Simulation summary

With r2SCAN meta-GGA, we obtain for L12 Al3Sc Σ5 (310)[001] STGB containing Mg substituted for Al (areal solute density 0.95 atoms/nm²) (remark: not checked against measurements) a segregation energy from the same sort of site in bulk Al3Sc (negative if bound) at the most stable site of -0.34 eV.